Within DFT (PBE), rhombohedral intermetallic Mo₂Ru₃ (R3̄m, rhombohedral) (-1% (101̄0) biaxial strain) is found to have a unit cell dimension a of 2.758 Å, a lattice parameter c of 33.32 Å, a density of 11.35 g/cm3, an average nearest-neighbor distance ⟨dNN⟩ of 2.717 Å, a min. Ru–1NN distance of 2.715 Å and a d_max from Ru to its first coordination shell of 2.758 Å.